First-principles data

RuCl4 on B/Ru(0001) at an B precoverage of 23.6 atoms/nm², 1.02 nm² surface supercell by rev-vdW-DF2 (remark: the surface itself rearranges; a bond is so stretched that an adsorbate may be little more than its pieces; an adsorbed state may be short-lived; the layer has a lower arrangement that the search missed; the search may have missed a lower arrangement of the layer) → net Bader charge of the adsorbate -1.61 e, work function shift upon adsorption 0.35 eV, largest harmonic frequency of the adsorbed species 387 cm^-1
CH2CH(CH)O/Rh(100) by rev-vdW-DF2 → net Bader charge of the adsorbate -0.68 e, work-function difference between the surface with and without the adsorbate, one adsorbate per 1.16 nm² -0.41 eV, largest harmonic frequency of the adsorbed species 2988 cm^-1
CHOH coadsorbed with EtCp on Mo(110) (EtCp preadsorbed at 2.3 nm⁻²), 1.75 nm² surface supercell by rev-vdW-DF2 → net Bader charge of the adsorbate -0.84 e, work function shift upon adsorption 0.07 eV, largest harmonic frequency of the adsorbed species 3551 cm^-1
NiCp(NO) adsorbed on Al/Ni-terminated NiAl(110) precovered with 3.0 (Cp) per nm², 1.64 nm² cell by rev-vdW-DF2 → net Bader charge of the adsorbate -1.74 e, work function shift upon adsorption 0.10 eV, largest harmonic frequency of the adsorbed species 3183 cm^-1
C2H6 on the bare AlN(10-10) surface, coverage 1.08 × 10¹⁴ cm⁻², molecular state by r2SCAN+rVV10 → net Bader charge of the adsorbate -0.06 e, E_vac(after adsorption) − E_vac(before adsorption) -0.58 eV
CH3 adsorbed on Co/Si-terminated CoSi(100) precovered with 13.7 Si per nm², 1.17 nm² cell by rev-vdW-DF2 → net Bader charge of the adsorbate -0.62 e, work function shift upon adsorption -0.19 eV, largest harmonic frequency of the adsorbed species 3025 cm^-1
CH3CH(CH3)OH coadsorbed with EtCp on Ir(111) (EtCp preadsorbed at 1.9 nm⁻²), 1.61 nm² surface supercell by rev-vdW-DF2 → net Bader charge of the adsorbate 0.01 e, work function shift upon adsorption -0.10 eV, largest harmonic frequency of the adsorbed species 3345 cm^-1
adsorbed TaBr on Al-terminated Al3Ta(110) carrying 2.9 pre-adsorbed I per nm², 1.4 nm² surface supercell by rev-vdW-DF2 (remark: an adsorbed state may be short-lived) → net Bader charge of the adsorbate -0.20 e, work function shift upon adsorption 0.01 eV, largest harmonic frequency of the adsorbed species 168 cm^-1
SiH3CH3 adsorbed on Si-terminated CoSi2(111) precovered with 2.7 Me-amd per nm², 1.49 nm² cell, Me-amd: N,N'-dimethylacetamidinate by rev-vdW-DF2 (remark: the layer rearranges into a lower form than its reference; the layer has a lower arrangement that the search missed) → net Bader charge of the adsorbate -0.03 e, work function shift upon adsorption 0.16 eV, largest harmonic frequency of the adsorbed species 3012 cm^-1
Al(CH3CH(CH2)CH3)3Cl* on RuAl(110) with mixed Al/Ru termination by rev-vdW-DF2 → net Bader charge of the adsorbate -0.54 e, work-function difference between the surface with and without the adsorbate, one adsorbate per 1.77 nm² -0.13 eV, largest harmonic frequency of the adsorbed species 3023 cm^-1